{"compound": "a-InGaZnO₄ (cooling rate 3 K/ps)", "system": "In atom (bonded to 5 O; 3.69 Å from the defect) at an O vacancy (charge +2; the missing O was bonded to 1 In, 1 Ga and 2 Zn; nearest metals Ga at 1.9 Å, In at 2.1 Å, Zn at 2.5 Å, Zn at 2.5 Å and In at 3.7 Å)", "method": "r2SCAN meta-GGA", "remark": "not checked against measurements; a learned potential made the glass; without the cell's charged background, about 0.2 eV higher per unit of positive charge; with the core hole its sign may differ", "initial-state contribution to the In 1s binding energy shift from the average over In atoms in the defect-free film [eV]": -0.01, "In 1s BE shift (initial state only, same atom, defective minus pristine) [eV]": -0.04}
{"compound": "amorphous In-Ga-Zn-O (In:Ga:Zn = 2:1:1)", "system": "In atom (bonded to 6 O; 2.99 Å from the defect) at an O vacancy holding two H (charge +2; as one H on metal and a hydroxyl; the missing O was bonded to 1 In, 1 Ga and 2 Zn; nearest metals In at 1.8 Å, Zn at 2.0 Å, Zn at 2.2 Å, Ga at 2.4 Å and Zn at 3.6 Å)", "method": "r2SCAN meta-GGA", "remark": "not checked against measurements; a learned potential made the glass; without the cell's charged background, about 0.2 eV higher per unit of positive charge; with the core hole its sign may differ", "initial-state contribution to the In 1s binding energy shift from the average over In atoms in the defect-free film [eV]": -0.27, "In 1s BE shift (initial state only, same atom, defective minus pristine) [eV]": 0.47}
{"compound": "amorphous In-Ga-Zn-O (In:Ga:Zn = 4:2:3)", "system": "In atom (bonded to 6 O; to 5 O without the defect; 4.00 Å from the defect) at an O vacancy holding two H (charge 0; as two H on metals; the missing O was bonded to 3 In; nearest metals In at 2.0 Å, In at 2.2 Å, In at 2.3 Å, Ga at 3.0 Å and Zn at 3.1 Å)", "method": "r2SCAN meta-GGA", "remark": "not checked against measurements; a learned potential made the glass; with the core hole its sign may differ", "initial-state contribution to the In 1s binding energy shift from the average over In atoms in the defect-free film [eV]": 0.23, "In 1s BE shift (initial state only, same atom, defective minus pristine) [eV]": -0.03}
{"compound": "non-crystalline In₂O₃", "system": "In atom (with a share of the trapped electrons; neighbours O at 2.08, 2.09, 2.27 and 2.31 Å; nearest metal In at 2.83 Å; 2.79 Å from the defect) at interstitial H (charge -1; as a hydroxyl; nearest metals In at 2.6 Å, In at 2.7 Å, In at 2.8 Å, In at 2.8 Å and In at 3.1 Å)", "method": "r2SCAN meta-GGA", "remark": "not checked against measurements; a learned potential made the glass; it may ionize in a larger cell; metals trap two of the electrons, and in HSE06 such forms are almost never as stable as charge +1; includes a lasting rearrangement of the glass; without the cell's charged background, about 0.2 eV higher per unit of positive charge; with the core hole its sign may differ", "initial-state contribution to the In 1s binding energy shift from the average over In atoms in the defect-free film [eV]": 0.24, "In 1s BE shift (initial state only, same atom, defective minus pristine) [eV]": 0.11}
{"compound": "amorphous In-Ga-Zn-O (In:Ga:Zn = 3:1:2)", "system": "In atom (bonded to 5 O; 3.83 Å from the defect) at interstitial H (charge +1; as a hydroxyl; nearest metals Zn at 2.5 Å, In at 2.5 Å, Zn at 2.7 Å, In at 2.8 Å and Ga at 3.5 Å)", "method": "r2SCAN meta-GGA", "remark": "not checked against measurements; a learned potential made the glass; includes a lasting rearrangement of the glass; without the cell's charged background, about 0.2 eV higher per unit of positive charge; with the core hole its sign may differ", "initial-state contribution to the In 1s binding energy shift from the average over In atoms in the defect-free film [eV]": -0.20, "In 1s BE shift (initial state only, same atom, defective minus pristine) [eV]": 0.24}
{"compound": "amorphous In-Ga-Zn-O (In:Ga:Zn = 3:1:1)", "system": "In atom (bonded to 5 O; 3.49 Å from the defect) at an O vacancy holding one H (charge -1; as H on metal; the missing O was bonded to 2 In and 1 Zn; nearest metals Ga at 1.1 Å, Zn at 1.8 Å, Zn at 2.0 Å, In at 3.3 Å and Zn at 3.4 Å)", "method": "r2SCAN meta-GGA", "remark": "not checked against measurements; a learned potential made the glass; it may ionize in a larger cell; metals trap two of the electrons, and in HSE06 such forms are almost never as stable as charge +1; without the cell's charged background, about 0.2 eV higher per unit of positive charge; with the core hole its sign may differ", "initial-state contribution to the In 1s binding energy shift from the average over In atoms in the defect-free film [eV]": 0.06, "In 1s BE shift (initial state only, same atom, defective minus pristine) [eV]": -0.28}
{"compound": "amorphous In-Ga-Zn-O (In:Ga:Zn = 5:1:6)", "system": "In atom (bonded to 6 O; 2.73 Å from the defect) at interstitial H (charge +1; as a hydroxyl; nearest metals Zn at 2.6 Å, In at 2.7 Å, In at 2.7 Å, In at 2.9 Å and Zn at 2.9 Å)", "method": "r2SCAN meta-GGA", "remark": "not checked against measurements; a learned potential made the glass; without the cell's charged background, about 0.2 eV higher per unit of positive charge; with the core hole its sign may differ", "initial-state contribution to the In 1s binding energy shift from the average over In atoms in the defect-free film [eV]": 0.23, "In 1s BE shift (initial state only, same atom, defective minus pristine) [eV]": 0.14}
{"compound": "amorphous In-Ga-Zn-O (In:Ga:Zn = 10:1:1)", "system": "In atom (bonded to 6 O; 3.60 Å from the defect) at an O vacancy holding one H (charge -1; as H on metal; the missing O was bonded to 2 In and 1 Ga; nearest metals Ga at 2.0 Å, In at 2.7 Å, In at 3.0 Å, In at 3.1 Å and In at 3.4 Å)", "method": "r2SCAN meta-GGA", "remark": "not checked against measurements; a learned potential made the glass; it may ionize in a larger cell; metals trap two of the electrons, and in HSE06 such forms are almost never as stable as charge +1; includes a lasting rearrangement of the glass; without the cell's charged background, about 0.2 eV higher per unit of positive charge; with the core hole its sign may differ", "initial-state contribution to the In 1s binding energy shift from the average over In atoms in the defect-free film [eV]": 0.00, "In 1s BE shift (initial state only, same atom, defective minus pristine) [eV]": 0.08}